First-principles data

When Cmce CoGe2(201) on P-43m Cu3NbS4(110) is calculated with r²SCAN+rVV10, the interface dipole is -1.26 eV.